DFT results

| Compound | Space group | System | Method | Remark | Result |
|---|---|---|---|---|---|
| orthorhombic yttrium oxyfluoride | Pnma | interstitial H atom | r²SCAN with HSE06 band edges | - | transition level ε(+/-) measured from the VBM 3.70 eV; transition level ε(+/-) measured down from the CBM 2.96 eV |
| Na6CdCl8 | Fm-3m | Na vacancy | r²SCAN with HSE06 band edges | further charges may be stable | ZPL position for electron capture by a center of charge 0 3.91 eV; lattice reorganization energy λ (e⁻ capture, initial q = 0) 2.04 eV; average phonon energy ⟨ħω⟩ for electron trapping at a defect of charge 0 25 meV; lower limit of the Huang-Rhys parameter for electron capture at q = 0 82.1; classical activation energy for non-radiative electron capture by a centre of charge 0 0.43 eV; emission peak energy for radiative electron capture in charge state 0 1.87 eV |
| orthorhombic praseodymium metaphosphate | C222$_{1}$ | (001)-oriented surface, top layer a half-occupied layer of O, then O and PO$_{3}$, from the bulk band edges | HSE06 | 4f levels left out | electron affinity (EA) 1.23 eV |
| monoclinic TaMg$_{2}$N$_{3}$ | C2/m | Cr-for-Mg substitution, site 2d at 0 0.5 0.5 | HSE06 | further charges may be stable | transition level ε(2+/+) measured from the VBM 0.03 eV; transition level ε(2+/+) measured down from the CBM 2.10 eV |
| orthorhombic RhY$_{6}$Te$_{2}$ | Pnma | (100)-oriented surface, top layer YTe, then Y | r²SCAN+rVV10 | - | surface energy 0.89 J m⁻² |
| NaN3 | R-3m | (01-12) surface, ending in N over NaN | r²SCAN | - | shift of the outer N atoms toward the vacuum, relative to the slab midplane -0.26 Å |
| triclinic HfCa$_{4}$N$_{4}$ | P$\bar{1}$ | (2$\bar{2}$1)-oriented surface, top layer CaN (out of HfCa4N4), then Ca3HfN3 (out of HfCa4N4) and HfCa4N4 | r²SCAN | - | surface energy 1.55 J m⁻² |
| monoclinic MoTa$_{2}$O$_{6}$ | C2/m | (310)-oriented surface, top layer O, then O, TaO and Mo, from the bulk band edges | r²SCAN | - | electron affinity (EA) 4.15 eV |
| Fe2BP3O12 | P63/m | neutral B vacancy, B-rich | r²SCAN+U | - | total magnetic moment change ΔM 1 μB |
| tetragonal SnSrF$_{4}$ | P4/nmm | - | r²SCAN+rVV10 | - | formation energy from the elements -3.36 eV/atom |
| hexagonal Ta$_{5}$N$_{6}$ | P6$_{3}$/mcm | (0001)-oriented surface, top layer a half-occupied layer of Ta, then 3 N | r²SCAN | - | shift of the outer Ta atoms toward the vacuum, relative to the slab midplane -0.37 Å |
| alpha-terbium(III) sulfide | - | Cl-for-S substitution, site 4c at 0.27 0.25 0.2 | HSE06 | 4f levels left out | transition level ε(+/0) measured from the VBM 1.30 eV; transition level ε(+/0) measured down from the CBM 0.02 eV |